Simulation summary

Q: What does r2SCAN meta-GGA give for a (100) slab of LaPt (#63) (3.9 Å film)?
A: The surface energy σ is 0.99 J m-2.

Q: What does r2SCAN+rVV10 give for the (100) surface of Ag2AlBO4 (I-4) (4.8 Å film)?
A: The surface energy σ is 1.58 J m-2.

Task: estimate the r2SCAN+rVV10 result for a (100) slab of Nb5Ta6 (#12) (5.9 Å film) (remark: doubtful: it includes the strain energy of another functional's geometry).
Answer: surface energy σ 3.03 J m-2

Q: What does r2SCAN meta-GGA give for a (100) slab of CrI3Rb (#12) (13.6 Å film) (remark: doubtful: the cell's symmetry or starting geometry may have kept it from a lower structure)?
A: The surface energy σ is 0.13 J m-2.

Q: What does rev-vdW-DF2 give for a (110) slab of Hf3Se4 (#12) (13.7 Å film) (remark: doubtful: it includes the strain energy of another functional's geometry)?
A: The surface energy σ is 1.01 J m-2.

Q: What does MACE-MPA-0 (machine-learned potential) give for a (11-20) slab of AgAl4Ge2Y (#166) (8.4 Å film)?
A: The surface energy σ is 0.85 J m-2.

Q: What does HISS+SOC give for a (100) slab of Al2AuZr2 (#127) (16.4 Å film) (remark: doubtful: it includes the strain energy of another functional's geometry)?
A: The surface energy σ is 2.07 J m-2.

Q: What does r2SCAN meta-GGA give for a (0001) slab of Co2Cu3Ni2 (#166) (14.3 Å film)?
A: The surface energy σ is 1.92 J m-2.

Q: What does r2SCAN meta-GGA give for the (110) surface of FePtCu (Imm2) (8.6 Å film)?
A: The surface energy σ is 1.76 J m-2.

Q: What does DFT-LDA give for a (100) slab of Co3FePd3 (#44) (5.3 Å film) (remark: doubtful: it includes the strain energy of another functional's geometry)?
A: The surface energy σ is 2.71 J m-2.

Task: estimate the DFT-LDA result for a (001) slab of Al8Ga2V (#2) (13.9 Å film) (remark: doubtful: it includes the strain energy of another functional's geometry).
Answer: surface energy σ 1.10 J m-2

Task: estimate the r2SCAN meta-GGA result for a (10-10) slab of Ga3Ir2NiTi3 (#189) (12.3 Å film).
Answer: surface energy σ 2.51 J m-2

Q: What does DFT (PBEsol) give for a (110) slab of InPdPtY (#216) (4.7 Å film)?
A: The surface energy σ is 1.08 J m-2.

Task: estimate the MACE-MPA-0 (machine-learned potential) result for the (010) surface of CuHg2InSe4 (Cm) (8.4 Å film).
Answer: surface energy σ 0.18 J m-2

Task: estimate the EAM (force field) result for a (100) slab of CoFeNi2Pt4 (#139) (7.6 Å film).
Answer: surface energy σ 2.55 J m-2

Q: What does DFT (PBEsol) give for a (10-10) slab of Ga3Ni2RhZr3 (#189) (17.9 Å film)?
A: The surface energy σ is 2.35 J m-2.

Task: estimate the DFT (PBEsol) result for a (10-10) slab of SrTe (#194) (11.9 Å film).
Answer: surface energy σ 0.49 J m-2

Q: What does PBEsol+D3 give for a (11-20) slab of Al2AsB2P3 (#156) (5.3 Å film) (remark: doubtful: it includes the strain energy of another functional's geometry)?
A: The surface energy σ is 0.84 J m-2.

Q: What does HSE06 hybrid DFT give for a (100) slab of FeZr3 (#63) (4.9 Å film) (remark: doubtful: it includes the strain energy of another functional's geometry)?
A: The surface energy σ is 1.28 J m-2.

Task: estimate the r2SCAN+SOC result for a (10-10) slab of Ca2RhZn3 (#194) (4.6 Å film) (remark: doubtful: it includes the strain energy of another functional's geometry).
Answer: surface energy σ 0.81 J m-2

Q: What does optB88-vdW give for a (100) slab of Ca2Cu9Sr (#12) (8.4 Å film) (remark: doubtful: it includes the strain energy of another functional's geometry)?
A: The surface energy σ is 1.24 J m-2.

Q: What does HSE06 hybrid DFT give for a (010) slab of CGe2Si2 (#8) (5.4 Å film) (remark: doubtful: it includes the strain energy of another functional's geometry)?
A: The surface energy σ is 1.47 J m-2.

Task: estimate the MS0 result for a (0001) slab of CoRu3 (#194) (4.2 Å film) (remark: doubtful: it includes the strain energy of another functional's geometry).
Answer: surface energy σ 2.62 J m-2

Task: estimate the vdW-DF result for the (101) surface of TiBi4 (P4/mcc) (8.9 Å film) (remark: doubtful: it includes the strain energy of another functional's geometry).
Answer: surface energy σ 0.43 J m-2